According to optB88-vdW, a neutral vacant Si site (VSi) (site 1 of 2) in TiSi3O8 (C2, #5) (24 atoms per supercell, pure elements as reference) (remark: doubtful: it includes the strain energy of another functional's geometry) has a ΔEf of 15.0 eV.
According to r2SCAN, a neutral vacant Sb site (VSb) (5-fold site) in Ca2MgNi4Sb3 (P-4m2, #115) (30 atoms per supercell, pure elements as reference) has a ΔEf of 3.0 eV.